1. rock-salt GaN (space group Fm-3m): vdW-DF3-opt1 ΔEf -0.18 eV per atom [measured: GaN (P63mc): formation enthalpy = -37.7 kcal/mol (standard heat of formation extracted from N2 equilibrium pressure curve, equilibrium N2 pressure)]
2. Cd2HgS2Te (space group P3m1): LDA ΔEf -0.42 eV per atom
3. BaAs2N (space group C2/m, no. 12): r²SCAN ΔEf -0.33 eV per atom
4. Ta2TiC3 (space group I4/mmm): r²SCAN ΔEf -0.89 eV per atom
5. Ti4W (space group I4/m): r²SCAN+rVV10 ΔEf 0.04 eV per atom
6. Mg2SiGeP3Bi (space group P1, no. 1): r²SCAN+SOC ΔEf -0.28 eV per atom
7. KB3S5 (space group P1, no. 1): r²SCAN ΔEf -0.77 eV per atom
8. In2Ga4AlP7 (space group Imm2, no. 44): r²SCAN+rVV10 ΔEf -0.48 eV per atom
9. HfMoNb2Ge2 (space group I4mm): r²SCAN ΔEf -0.37 eV per atom
10. Mg2PAs3 (space group Cmc21): r²SCAN+rVV10 (remark: doubtful: it includes the strain energy of another functional's geometry) ΔEf -0.31 eV per atom
11. Y3Tl3S3TeSe2 (space group Cm, no. 8): rev-vdW-DF2 ΔEf -1.50 eV per atom
12. CaZrPt2Al (space group I-4m2, no. 119): HSE06 (remark: doubtful: it includes the strain energy of another functional's geometry) ΔEf -1.02 eV per atom
13. SbSe2 (space group C2/m, no. 12): LDA (remark: doubtful: it includes the strain energy of another functional's geometry) ΔEf -0.16 eV per atom
14. KInH2 (space group Cmcm, no. 63): MACE-MPA-0 (machine-learned potential) ΔEf -0.16 eV per atom
15. CaZrPt2 (space group P4/mmm): HSE06 (remark: doubtful: it includes the strain energy of another functional's geometry) ΔEf -1.08 eV per atom
16. MgCuInTe3 (space group Cm): HSE06 (remark: doubtful: it includes the strain energy of another functional's geometry) ΔEf -0.61 eV per atom
17. SrAl2Y (space group Fm-3m, no. 225): rMS-RPBEl ΔEf -0.14 eV per atom
18. La3As2Bi (space group P-3m1, no. 164): MACE-MPA-0 (machine-learned potential) ΔEf -1.39 eV per atom
19. Rb3Sc3Te4Se2 (space group C2/m, no. 12): PET-MAD-S 1.6 (machine-learned potential) ΔEf -1.61 eV per atom
20. Ti2Pt2S7Te (space group Cm): LDA (remark: doubtful: it includes the strain energy of another functional's geometry) ΔEf -0.87 eV per atom
21. MoPd4 (space group I4/m): SevenNet-l3i5 (machine-learned potential) ΔEf -0.12 eV per atom
22. Cu3TaS4 (space group P-43m, no. 215): LDA ΔEf -0.63 eV per atom
23. TiPTe (space group Immm, no. 71): HSE06 ΔEf -0.83 eV per atom
24. HfZrS3Te (space group P3m1, no. 156): vdW-DF2 ΔEf -1.54 eV per atom
25. PdNi4Zn5 (space group P4/mmm): LDA (remark: doubtful: it includes the strain energy of another functional's geometry) ΔEf -0.33 eV per atom
26. MoFe2GaN (space group P4/mmm): LDA (remark: doubtful: it includes the strain energy of another functional's geometry) ΔEf -0.44 eV per atom
27. K3Lu3Se2S4 (space group C2/m, no. 12): PET-MAD-S 1.6 (machine-learned potential) ΔEf -2.08 eV per atom
28. Al3BN2Sb2 (space group P3m1): optB86b-vdW ΔEf -0.38 eV per atom
29. Ta3VC2 (space group Pm, no. 6): r²SCAN ΔEf -0.66 eV per atom
30. ordered Bi2Te0.5Se2.5 (space group Cm, no. 8): PET-MAD-S 1.6+D3(BJ) (machine-learned potential) ΔEf -0.43 eV per atom
31. CuZn2Al (space group Pmm2): PET-OMAD-S (machine-learned potential) ΔEf -0.07 eV per atom
32. IrRu3 (space group Pm-3m, no. 221): RPA@r²SCAN ΔEf 0.00 eV per atom